Calculated properties

According to r2SCAN meta-GGA, an In atom (bonded to 6 O at 2.10 to 2.29 Å) in amorphous In-Ga oxide (In:Ga = 2:1) (defect-free, quenched sample 8) (remark: such values missed their lab check, which had only other elements; a learned potential made the glass) has a C_Q(¹¹⁵In) of 170 MHz and an EFG asymmetry parameter η of 0.71.

According to LAK on r2SCAN geometries, an In atom (neighbours O at 2.05, 2.11, 2.13, 2.13 and 2.64 Å; nearest metal In at 3.21 Å; 2.4 Å from the defect) at an O vacancy (charge +2; the missing O was bonded to 2 In, 1 Ga and 1 Zn; nearest metals In at 2.4 Å, In at 2.5 Å, Ga at 2.6 Å, Zn at 2.9 Å and Zn at 3.0 Å) in amorphous In-Ga-Zn-O (In:Ga:Zn = 3:2:1) (remark: such values missed their lab check, which had only other elements; a learned potential made the glass) has a C_Q(¹¹⁵In) of -255 MHz and an EFG asymmetry parameter η of 0.40.

At the LAK on r2SCAN geometries level, an In atom (with a share of the trapped electrons; neighbours O at 2.16, 2.17, 2.28 and 2.33 Å; nearest metal In at 2.86 Å; 1.6 Å from the defect) at an O vacancy with one H 2.8 Å away (charge -1; as H on metal; the missing O was bonded to 3 In; the metals nearest to the vacant site are In at 1.6 Å, In at 1.8 Å, In at 2.3 Å, In at 3.2 Å and Ga at 3.6 Å) in amorphous In-Ga-Zn-O (In:Ga:Zn = 3:1:1) (remark: such values missed their lab check, which had only other elements; a learned potential made the glass; it may ionize in a larger cell; metals trap two of the electrons, and in HSE06 such forms are almost never as stable as charge +1; the sign means little, as η is near 1) shows a C_Q(¹¹⁵In) of -164 MHz and an EFG asymmetry parameter η of 0.98.

At the r2SCAN meta-GGA level, an In atom (bonded to 6 O; 3.77 Å from the defect) at interstitial H (charge +1; as a hydroxyl; nearest metals In at 2.5 Å, In at 2.6 Å, In at 2.7 Å, In at 2.8 Å and In at 3.0 Å) in amorphous In2O3 (remark: such values missed their lab check, which had only other elements; a learned potential made the glass) shows a C_Q(¹¹⁵In) of 138 MHz and an EFG asymmetry parameter η of 0.84.

At the HSE06 on r2SCAN geometries level, an In atom (bonded to 5 O; 2.58 Å from the defect) at interstitial H (charge +1; as a hydroxyl; nearest metals Ga at 2.5 Å, In at 2.6 Å, Ga at 2.6 Å, In at 2.7 Å and In at 2.9 Å) in amorphous In-Ga oxide (In:Ga = 1:2) (remark: such values missed their lab check, which had only other elements; a learned potential made the glass) shows a C_Q(¹¹⁵In) of 231 MHz.

At the r2SCAN meta-GGA level, an In atom (bonded to 6 O; to 5 O without the defect; 2.46 Å from the defect) at interstitial H (charge +1; as a hydroxyl; nearest metals In at 2.5 Å, In at 2.6 Å, In at 2.7 Å, Ga at 2.8 Å and Ga at 2.8 Å) in amorphous ternary oxide containing indium and gallium in a mole ratio of 1 to 1 (remark: such values missed their lab check, which had only other elements; a learned potential made the glass; includes a lasting rearrangement of the glass; the sign means little, as η is near 1) shows a C_Q(¹¹⁵In) of -193 MHz and an EFG asymmetry parameter η of 0.98.

According to LAK on r2SCAN geometries, an In atom (bonded to 6 O; to 5 O without the defect; 3.56 Å from the defect) at an O vacancy with one H 2.5 Å away (charge -1; as H on metal; the missing O was bonded to 2 Ga and 1 Zn; the metals nearest to the vacant site are Ga at 1.4 Å, Zn at 1.6 Å, Ga at 2.9 Å, Ga at 3.4 Å and Zn at 3.4 Å) in amorphous In-Ga-Zn-O (In:Ga:Zn = 2:3:1) (remark: such values missed their lab check, which had only other elements; a learned potential made the glass; metals trap two of the electrons, and in HSE06 such forms are almost never as stable as charge +1) has a C_Q(¹¹⁵In) of -319 MHz.

According to HSE06 on r2SCAN geometries, an In atom (with a share of the trapped electrons; neighbours O at 2.13, 2.18, 2.29 and 2.38 Å; nearest metal In at 2.83 Å; 3.25 Å from the defect) at interstitial H (charge -1; as a hydroxyl; nearest metals In at 2.4 Å, Zn at 2.5 Å, In at 2.7 Å, In at 2.9 Å and In at 2.9 Å) in amorphous In-Zn oxide (In:Zn = 5:1) (remark: such values missed their lab check, which had only other elements; a learned potential made the glass; it may ionize in a larger cell; metals trap two of the electrons, and in HSE06 such forms are almost never as stable as charge +1) has a C_Q(¹¹⁵In) of -321 MHz and an EFG asymmetry parameter η of 0.83.

At the LAK on r2SCAN geometries level, an In atom (bonded to 6 O; 2.66 Å from the defect) at an O vacancy (charge 0; the missing O was bonded to 2 In and 2 Ga; nearest metals Ga at 1.5 Å, Ga at 1.7 Å, In at 2.5 Å, In at 2.7 Å and In at 3.6 Å) in amorphous ternary oxide containing indium and gallium in a mole ratio of 3 to 1 (remark: such values missed their lab check, which had only other elements; a learned potential made the glass) shows a C_Q(¹¹⁵In) of 250 MHz.

At the r2SCAN meta-GGA level, an In atom (bonded to 5 O; to 4 O without the defect; 3.77 Å from the defect) at an O vacancy holding one H (charge -1; as H on metal; the missing O was bonded to 3 In and 1 Zn; nearest metals In at 1.8 Å, In at 2.3 Å, Zn at 2.7 Å, In at 3.7 Å and In at 3.8 Å) in amorphous ternary oxide containing indium and zinc in a mole ratio of 2 to 1 (remark: such values missed their lab check, which had only other elements; a learned potential made the glass; it may ionize in a larger cell; metals trap two of the electrons, and in HSE06 such forms are almost never as stable as charge +1) shows a C_Q(¹¹⁵In) of -301 MHz and an EFG asymmetry parameter η of 0.64.

At the r2SCAN meta-GGA level, an In atom (bonded to 5 O; to 6 O without the defect; 2.69 Å from the defect) at an O vacancy holding one H (charge +1; as H on metal; the missing O was bonded to 3 In and 1 Zn; nearest metals In at 2.0 Å, In at 2.3 Å, Zn at 2.6 Å, In at 2.7 Å and In at 3.6 Å) in amorphous ternary oxide containing indium and zinc in a mole ratio of 1 to 3 (remark: such values missed their lab check, which had only other elements; a learned potential made the glass) shows a C_Q(¹¹⁵In) of 209 MHz and an EFG asymmetry parameter η of 0.72.

According to r2SCAN meta-GGA, an In atom (bonded to 6 O; 2.81 Å from the defect) at interstitial H (charge +1; as a hydroxyl; nearest metals In at 2.8 Å, In at 2.9 Å, In at 2.9 Å, In at 3.0 Å and In at 3.0 Å) in amorphous In-Ga-Zn-O (In:Ga:Zn = 10:1:1) (remark: such values missed their lab check, which had only other elements; a learned potential made the glass; includes a lasting rearrangement of the glass) has a C_Q(¹¹⁵In) of -309 MHz and an EFG asymmetry parameter η of 0.78.